Simulation summary

ωB97M-V//ωB97X-D3(BJ) run on gaseous NbCl5(thf), name: pentachloro(tetrahydrofuran)niobium finished: Cl 3p weight in the hole orbital created by vertical ionization = 100 %, root-mean-square radius of the orbital emptied on vertical ionisation = 2.4 Å